ωB97M-V with measured sublimation enthalpies predicts that the reaction Ru(C6H6)(chd)(g) + 24 O3(g) → Ru(s) + 12 CO2(g) + 7 H2(g) + 24 O2(g) (chd: 1,3-cyclohexadiene) (remark: this method missed its lab check) has a reaction enthalpy ΔH at T = 298 K of -96.20 eV. B2GP-PLYP-D3(BJ)//ωB97X-D3(BJ) predicts that the ionizing electron–Ir(SiH3)(CO)3 collision producing Ir(CO)3 + SiH3⁺ + 2e in the gas phase (remark: not checked against measurements) has a thermochemical reaction threshold ΔE(0 K) of 11.26 eV.